First-principles data

When intermetallic Ca$_4$RhCuZn$_2$ [#187] is calculated with r2SCAN+rVV10, the reflectance trough wavelength is 460 nm and the reflectance at the dip is 50 %.
We ran r2SCAN on intermetallic Co$_3$Ni [#65] and found that its real relative permittivity (n² − k²) at 633 nm is -10 and its imaginary part of the dielectric function at 633 nm is 19.
We ran r2SCAN on the samarium aluminum germanide SmAlGe [#109] and found that its lightness (L*) is 77, its CIE a* is -1, its yellowness (b*) is 7 and its CIELAB chroma C* is 7.
We ran r2SCAN + SOC on the strontium actinium protactinium oxide Sr$_2$AcPaO$_6$ [#14] and found that its spin-splitting energy ΔE (VB) is 0.00 meV, its valence-band spin-splitting coefficient α is 0.00 eV Å, its SOC-induced conduction-band spin splitting is 0.00 meV and its conduction-band spin-splitting coefficient α is 0.00 eV Å.
When the barium lanthanum technetium nitride BaLaTcN$_4$ [#11] is calculated with r2SCAN, the volume per atom is 18.5 Å3/atom.
When GaGeSe [#166] is calculated with r2SCAN+rVV10, the m$_h$* (ab plane) is 1.1 m0 and the m$_h$* along c is 0.10 m0.
We ran r2SCAN on intermetallic YRhIn$_4$Ga [#123] and found that its Y 4d PDOS at E$_F$ (states/eV/Y atom) is 0.43, its Rh 4d PDOS at E$_F$ (states/eV/Rh atom) is 0.35, its In 5s PDOS at E$_F$ (states/eV/In atom) is 0.056, its In 5p PDOS at E$_F$ (states/eV/In atom) is 0.21, its Ga 4s PDOS at E$_F$ (states/eV/Ga atom) is 0.057 and its Ga 4p PDOS at E$_F$ (states/eV/Ga atom) is 0.25.
When the potassium titanium chloride K$_3$TiCl$_7$ [#8] is calculated with HSE06, the theoretical E$_{gap}$ is 3.18 eV.
We ran r2SCAN on Tb2CuGe4O12 [P-1] and found that its m$_n$* at 29° to the bc-plane normal is 13 m0 and its electron effective mass along a direction 11° from [10$\bar{1}$] is 41 m0.
When intermetallic MnPt$_4$Cu$_4$ [#139] is calculated with r2SCAN, the electric field gradient V$_{zz}$ at Mn is 4.15 ×10²¹ V/m², the EFG asymmetry parameter η at the Mn site is 0.00, the size of the Mn NMR quadrupolar coupling C$_Q$ is 33.1 MHz, the highest nuclear quadrupole resonance frequency of manganese is 9.94 MHz, the electric field gradient V$_{zz}$ at Cu is 1.96 ×10²¹ V/m² and the EFG asymmetry parameter η at the Cu site is 0.47.
We ran HSE06 on NaCmPo$_2$ [#166] and found that its theoretical smallest valence-to-conduction band separation at the same k-point is 1.60 eV.
We ran r2SCAN on intermetallic PdPtCuIn [#119] and found that its average Pd Bader charge is -0.32 e, its average Pt Bader charge is -0.79 e, its average Cu Bader charge is 0.24 e and its average In Bader charge is 0.87 e.
We ran r2SCAN+rVV10 on intermetallic Ba$_2$PdGa [#160] and found that its reflectivity for light of wavelength 450 nm is 42 %, its reflectivity for light of wavelength 550 nm is 61 %, its reflectivity for light of wavelength 633 nm is 61 % and its reflectivity for light of wavelength 650 nm is 61 %.
We ran r2SCAN on intermetallic Pd$_6$AuZn$_5$ [#71] and found that its real relative permittivity (n² − k²) at 633 nm is -6.6 and its imaginary part of the dielectric function at 633 nm is 14.
When TlMoO$_6$P [#70] is calculated with r2SCAN shifted to the HSE06 gap, the refractive index n$_a$ at 589 nm is 2.00, the index of refraction along b at a wavelength of 589 nm is 2.00 and the n$_c$(589 nm) is 2.13.
When the lanthanum rhodium platinum germanide La$_3$Rh$_2$Pt$_2$Ge$_4$ [#71] is calculated with r2SCAN, the elastic tensor component C$_{44}$ is 46.0 GPa, the elastic tensor component C$_{55}$ is 46.7 GPa and the elastic tensor component C$_{66}$ is 57.2 GPa.
When Au6ZnGa [P-1] is calculated with r2SCAN, the size of the Ga NMR quadrupolar coupling C$_Q$ is 38.1 MHz and the highest nuclear quadrupole resonance frequency of gallium is 19.1 MHz.
We ran r2SCAN on Sr5Ag2Ga [I4/mcm] (remark: metallic, and in good metals electrons carry most of the heat) and found that its bulk-to-shear modulus ratio is 2.24, its v$_l$ is 3.06 km s⁻¹, its shear sound velocity is 1.62 km s⁻¹, its average sound velocity is 1.81 km s⁻¹, its θ$_D$ is 164 K and its minimal lattice thermal conductivity (k$_{min}$) is 0.32 W/m-K.
We ran r2SCAN+rVV10 on LaSbO$_3$ [#11] and found that its in-plane electron effective mass is 0.95 m0, its n-type DOS effective mass is 1.7 m0, its conduction-band effective DOS at 300 K is 5.4e+19 cm⁻³, its E$_{CB2}$ − E$_{CB1}$ is 1.42 eV, its hole effective mass is 1.0 m0 and its in-plane m$_h$* is 0.69 m0.
We ran HSE06 on the strontium selenide SrSe$_2$ [#140] and found that its theoretical smallest valence-to-conduction band separation at the same k-point is 2.49 eV and its theoretical energy gap including spin-orbit interaction is 1.48 eV.
When BiY$_6$As$_2$S$_3$ [#12] is calculated with r2SCAN, the reflectance trough wavelength is 710 nm and the reflectance at the dip is 18 %.
We ran r2SCAN+rVV10 on C$_5$H$_4$O$_2$N$_2$ [#11] and found that its valence-band hole effective mass at an angle of 11° to the reciprocal axis c* is 5.8 m0, its b-axis hole mass m$_h$,b is 23 m0 and its m* of holes at 11° from the a-axis is 27 m0.
When C$_{17}$H$_{14}$O$_7$ [#2] is calculated with r2SCAN+rVV10, the energy above the ground-state hull is 260 meV per atom, the cohesion energy is 5.16 eV/atom and the ρ is 1.57 g cm⁻³.
When Ho2Ti2O7 [Fd-3m] is calculated with r2SCAN, the per-atom electron population of the occupied Ho(5d) states is 1.1, the centroid of the occupied Ho 5d PDOS (E$_{VBM}$ = 0) is -3.02 eV, the per-atom electron population of the occupied Ti(3d) states is 1.9, the centroid of the occupied Ti 3d PDOS (E$_{VBM}$ = 0) is -3.23 eV, the per-atom electron population of the occupied O(2p) states is 4.9 and the centroid of the occupied O 2p PDOS (E$_{VBM}$ = 0) is -2.27 eV.
We ran r2SCAN on intermetallic Mg$_3$RhIn$_3$ [#194] and found that its reflectance trough wavelength is 570 nm and its reflectance at the dip is 63 %.
When intermetallic Ti$_2$Zn$_5$Al [#55] is calculated with r2SCAN, the absorption cross section per unit volume of a small sphere in water from 400 to 700 nm is 18 μm²/μm³ and the absorption cross section per unit volume of a small sphere in water from 700 to 1350 nm is 7.0 μm²/μm³.
When the sodium lithium plutonium chloride NaLi$_2$PuCl$_8$ [#2] is calculated with HSE06, the theoretical E$_{gap}$ is 1.23 eV.
When the zirconium titanium gallium nitride ZrTi$_2$GaN [#123] is calculated with r2SCAN, the ΔH$_f$ is -1.07 eV/atom.
We ran r2SCAN on Ag8Zn2In [C2/m] and found that its mean Bader basin volume V$_{Bader}$ of Ag is 17.8 Å³, its mean Bader basin volume V$_{Bader}$ of Zn is 13.7 Å³ and its mean Bader basin volume V$_{Bader}$ of In is 18.1 Å³.
When intermetallic Ti$_3$Ni$_2$Rh [#10] is calculated with r2SCAN, the bulk modulus K is 177 GPa.
We ran r2SCAN+rVV10 on Sn$_3$SbAs$_2$ [#42] and found that its lightness (L*) is 86, its CIE a* is -2, its yellowness (b*) is -2 and its CIELAB chroma C* is 3.
When the cesium rubidium neptunium oxide CsRbNpO$_4$ [#107] is calculated with r2SCAN+U, the ΔH$_f$ is -2.65 eV/atom.